First-principles data

compound & system & theory & TS distance between the Sn and O atoms that become bonded [Å] & TS distance between the Si and N atoms that become bonded [Å] & transition-state interatomic distance of the Si–O bond broken in the reaction [Å] & transition-state interatomic distance of the Sn–N bond broken in the reaction [Å] & lower bound on the imaginary vibrational wavenumber of the transition state [1/cm] \\
\hline
α-cristobalite SiO2(101) with 4.9 single Si-OH groups per nm² & reaction O-SiMe3* + Sn(NMe2)4 → O-Sn(NMe2)3* + SiMe3(NMe2) (inhibitor's displacement; following O-H* + SiMe3(NMe2) → O-SiMe3* + HNMe2; the grafted Si is bonded to one O of the surface), A = 1.63 nm² per surface cell & r²SCAN+rVV10 & 2.97 & 1.92 & 2.27 & 2.19 & 86 \\